Crystal  Space group  Case  Theory  Cohesion energy [eV/atom]
goslarite (ZnSO4·7H2O)  -  -  r2SCAN+rVV10  3.75
δ-aluminum oxyhydroxide  Pmn21, no. 31  -  r2SCAN meta-GGA  5.37
calcite-type cobalt carbonate  -  -  r2SCAN+rVV10  5.68
beta-ferrous sulfate  -  -  r2SCAN+rVV10  4.74
perovskite TiYO3  -  -  r2SCAN meta-GGA  6.99
FeB-type PtY  -  geometry optimized with r2SCAN  RPA  6.24
hexagonal yttrium disilicide  -  -  r2SCAN meta-GGA  5.04
strontium peroxide  I4/mmm, no. 139  -  r2SCAN meta-GGA  4.58
gadolinium silver germanide (GdAgGe)  P-62m, no. 189  -  r2SCAN+rVV10  4.53
cubic perovskite KMnF3  Pm-3m  -  r2SCAN+rVV10  4.44
diyttrium carbide electride  R-3m, no. 166  -  r2SCAN+rVV10  5.89
selenium tetrachloride  C2/c, no. 15  -  r2SCAN+rVV10  2.11
AuTeI  P21/c, no. 14  -  r2SCAN+rVV10  2.72
NiAs-type SnPt  P63/mmc, no. 194  geometry optimized with r2SCAN  RPA  5.08
CaBi2  Cmcm  -  r2SCAN meta-GGA  2.84
L12 Ni3Fe  Pm-3m, no. 221  -  r2SCAN meta-GGA  4.77